First-principles data

TaV5Mo4 [P4/mmm] by r2SCAN meta-GGA -> shear modulus of elasticity 47.1 GPa, modulus of elasticity in tension 132 GPa, Poisson's ratio ν 0.40, theoretical density 9.35 g cm⁻³, bulk modulus B 226 GPa, A^U 2.2
Tm6Zn23 [Fm-3m] by r2SCAN meta-GGA -> shear modulus of elasticity 50.3 GPa, modulus of elasticity in tension 127 GPa, Poisson's ratio ν 0.26, theoretical density 8.69 g cm⁻³, bulk modulus B 89.6 GPa, A^U 0.35